PBE predicts that Ga₂PSb in R3m has a volume of 25.3 Å3/atom.

SevenNet-l3i5 (machine-learned potential) gives InLi₂Lu in Fm3̄m a volume of 19.4 Å3/atom.

r²SCAN gives Hf4CN3 in Pm-3m a DOS within ~0.4 eV of EF of 0.246 states/eV per atom, a max. Γ phonon freq. (computed cell) of 582.9 cm-1 and an alloy formation enthalpy from the Fm3̄m parent compounds HfC and HfN of -52.18 meV atom⁻¹.

r²SCAN predicts that the (001) surface of C₂Ca in I4/mmm (6.3 Å slab) has a theoretical bandgap of 2.54 eV.